Computed values

| compound | symmetry | system | method | remark | result |
|---|---|---|---|---|---|
| CoCr4NiS8(100) surface | F-43m, cubic | Cr2S4 termination above Co, Cr2S4 and Ni, from the bulk band edges | DFT-HSE06 | - | ionization potential (IP) 6.80 eV |
| F6HfLi2 | P-31m, trigonal | sulfur atom occupying a fluorine lattice site | DD-RSH-CAM | further charges may be stable | (0/-) defect level above the top of the valence band 8.05 eV; (0/-) defect level below the bottom of the conduction band 6.07 eV |
| MgHg2Se3 | Imm2 | Se on Hg's site | DFT-HSE06 | further charges may be stable | (2+/+) defect level above the top of the valence band 0.23 eV; (2+/+) defect level below the bottom of the conduction band 0.74 eV; (+/0) defect level above the top of the valence band 0.40 eV; (+/0) defect level below the bottom of the conduction band 0.57 eV |
| Ca2Ge3O8 | C2/m, monoclinic | lithium atom occupying a calcium lattice site | DFT-HSE06 | - | (+/0) defect level above the top of the valence band 0.74 eV; (+/0) defect level below the bottom of the conduction band 4.32 eV; (0/-) defect level above the top of the valence band 1.04 eV; (0/-) defect level below the bottom of the conduction band 4.02 eV |
| F6MgNb(100) surface | C2/m, monoclinic | half a layer of F termination above 2 F and MgNb, from the bulk band edges | DFT-HSE06 | - | electron affinity χ 4.09 eV |
| α-Ge3N4 | - | carbon atom occupying a nitrogen lattice site, 2a site at x = 0, y = 0, z = 0.3, in equilibrium with the competing phases the host would decompose into | r²SCAN with HSE06 band edges | - | E_f(q = +1, EF = E_VBM) 0.48 eV; E_f(q = 0, EF = E_VBM) 2.17 eV; E_f(q = -1, EF = E_VBM) 4.44 eV |
| AgCuSiTe4Zn | I-4, tetragonal | strontium atom occupying a silver lattice site | DD-RSH-CAM | - | (+/0) defect level above the top of the valence band 1.15 eV; (+/0) defect level below the bottom of the conduction band 0.01 eV |
| B2 YRh | Pm-3m | (100) surface, ending in half a plane of Rh over Y | DFT-r2SCAN | - | work function φ 3.61 eV |
| Cd0.371Pb0.629Te | Fm-3m, cubic | random solid solution | r²SCAN+rVV10 | The semilocal gap was 0.11 eV narrower at other k-points than at the end members' valleys, so the gap is too wide by about that | heat of formation -0.45 eV per atom |
| Mg5SSe4 | Immm, orthorhombic | magnesium self-interstitial | r²SCAN with HSE06 band edges | further charges may be stable | number of unpaired electrons per defect of charge +2 0.00; number of unpaired electrons per defect of charge +1 1 |
| BCo6Zr2(110) surface | Fm-3m, cubic | 2 Co termination above Zr2Co2B | DFT-r2SCAN | - | work function φ 4.42 eV |
| Al3GaN4 | Pmn21, orthorhombic | - | DFT-r2SCAN | - | heat of formation -1.39 eV per atom |
| C12H16CaK2N12O16 | C2/m, monoclinic | oxygen antisite on the nitrogen site, 4g (0, 0.15, 0) | r²SCAN+rVV10 with HSE06 band edges | - | zero-phonon line for hole capture in charge state -1 3.88 eV; dFC (hole capture, initial charge state -1) 2.57 eV; average phonon energy for hole capture in charge state -1 80 meV; classical barrier for nonradiative hole capture in charge state -1 0.17 eV; vertical emission energy for radiative hole capture by the -1 state 1.31 eV; PL FWHM (300 K, hole capture, initial charge -1) 1.12 eV |
| Bi2O3 | P-421c | (110) surface, ending in O over Bi, from the bulk band edges | DFT-HSE06 | - | electron affinity χ 3.27 eV |
| H4Na2O7Te2(001) surface | P-1, triclinic | NaO termination above O | DFT-r2SCAN | - | mean of the two principal surface stresses (tension positive) -0.4 N/m |
| garnet Al5O12Y3 | - | carbon diffusing interstitially, q=+4 | DFT-HSE06 | - | barrier to long-range migration in three dimensions 2.07 eV |